Computed values

r2SCAN gives cubic PdPt7 (space group Fm-3m) a magnetic moment at the Pd site of 0.23 Bohr magnetons.
r2SCAN predicts that hexagonal BCoV (space group P-62m) has a magnetic moment at the V site of 0.47 Bohr magnetons and a magnetic moment at the Co site of 1.13 Bohr magnetons.
r²SCAN+U predicts that triclinic NiO12Pu3Tl2 (space group P-1) has a magnetic moment at the Ni site of 1.63 Bohr magnetons.
r²SCAN+U gives CeNiUO6 (space group P-31c) a magnetic moment at the Ce site of 0.05 Bohr magnetons, a magnetic moment at the Ni site of 1.67 Bohr magnetons and a magnetic moment at the O site of 0.04 Bohr magnetons.
r2SCAN gives monoclinic AmF7Ta (space group P21/m) a magnetic moment at the Am site of 6.20 Bohr magnetons and a magnetic moment at the Ta site of 0.08 Bohr magnetons.
r2SCAN predicts that orthorhombic Cr2FeNi (space group Pmmm) has a magnetic moment at the Fe site of 2.98 Bohr magnetons and a magnetic moment at the Ni site of 0.63 Bohr magnetons.
r2SCAN predicts that Co3Ir (space group Pmmn) has a magnetic moment at the Ir site of 0.84 Bohr magnetons.
r2SCAN gives tetragonal CeF2S2Y (space group P4mm) a magnetic moment at the Ce site of 0.95 Bohr magnetons.
r²SCAN+rVV10 predicts that tetragonal C28H16N10NiS4 (space group I-4) has a magnetic moment at the Ni site of 1.57 Bohr magnetons.
r²SCAN+U predicts that orthorhombic CmVO3 (space group Pnma) has a site-projected magnetic moment of curium of 6.36 Bohr magnetons and a magnetic moment at the V site of -1.50 Bohr magnetons.
r2SCAN gives tetragonal Au2Ba5Mg (space group I4/mcm) a magnetic moment at the Mg site of -0.17 Bohr magnetons.
r²SCAN+U+rVV10 predicts that monoclinic Cl6KSnTi (space group C2/c) has a magnetic moment at the Ti site of 0.84 Bohr magnetons.
r2SCAN gives monoclinic Ca8Ga2Ge (space group C2/m) a magnetic moment at the Ga site of -0.04 Bohr magnetons and a magnetic moment at the Ge site of -0.07 Bohr magnetons.
r²SCAN+U predicts that monoclinic F6K2MnSr (space group P21/c) has a magnetic moment at the Mn site of 4.28 Bohr magnetons.
r2SCAN gives cubic CsCmO3 (space group Pm-3m) a site-projected magnetic moment of curium of 5.38 Bohr magnetons and a magnetic moment at the O site of -0.30 Bohr magnetons.
r2SCAN gives cubic EuH6IrRb (space group F-43m) a magnetic moment at the Eu site of 6.86 Bohr magnetons.
r²SCAN+U gives tetragonal Cl5Pu2Rb (space group I4/mcm) a magnetic moment at the Pu site of 5.47 Bohr magnetons.
r²SCAN+rVV10 predicts that monoclinic Cs2SnTe6U2 (space group C2/m) has a magnetic moment at the U site of 2.24 Bohr magnetons.
r2SCAN predicts that monoclinic AgBa4Ge (space group C2/c) has a magnetic moment at the Ag site of 0.06 Bohr magnetons.
r2SCAN predicts that tetragonal BiLa5Pd2 (space group I4/mcm) has a magnetic moment at the Pd site of 0.03 Bohr magnetons.
r2SCAN predicts that K2CuP4O12 (space group Cc) has a magnetic moment at the Cu site of 0.75 Bohr magnetons.
r2SCAN predicts that tetragonal CuF4K2 (space group I4/mmm) has a magnetic moment at the Cu site of 0.77 Bohr magnetons.
r2SCAN gives rhombohedral Co8Y3Zr (space group R3m) a magnetic moment at the Zr site of -0.52 Bohr magnetons.
r2SCAN gives trigonal CoFeGa (space group P-3m1) a magnetic moment at the Co site of 1.42 Bohr magnetons and a magnetic moment at the Ga site of -0.07 Bohr magnetons.
r2SCAN predicts that rhombohedral Al2IrSr2 (space group R-3m) has a magnetic moment at the Sr site of 0.04 Bohr magnetons and a magnetic moment at the Ir site of 0.11 Bohr magnetons.
r²SCAN+U predicts that triclinic MnNpO5Sr (space group P-1) has a magnetic moment at the Mn site of 3.92 Bohr magnetons.
r2SCAN gives Rb3NpO4 (space group P2/c) a magnetic moment at the Np site of 1.78 Bohr magnetons.
r²SCAN+rVV10 gives orthorhombic ClNPa (space group Pmmn) a magnetic moment at the Pa site of 0.67 Bohr magnetons and a magnetic moment at the N site of -0.04 Bohr magnetons.
r2SCAN predicts that CeAg2Ge2 (space group I4/mmm) has a magnetic moment at the Ce site of 0.95 Bohr magnetons. As measured, it has an ordered moment of 1.5 μB (for Ce).
r²SCAN+U gives monoclinic NiO8Ta2Zn2 (space group C2/c) a magnetic moment at the Ni site of 1.72 Bohr magnetons.
r²SCAN+U predicts that trigonal CaCl6NaNp (space group P-31c) has a magnetic moment at the Np site of 3.70 Bohr magnetons.
r2SCAN predicts that cubic CdO6Ra2Re (space group Fm-3m) has a magnetic moment at the Re site of 0.45 Bohr magnetons.